Simulation summary

Formula; Space group; Theory; Remark; Frequency of the most unstable phonon mode [cm-1]; Maximum phonon wavenumber [cm-1]
TiZrCa2N4; P2/m; DFT-r2SCAN; has imaginary modes; -241; 670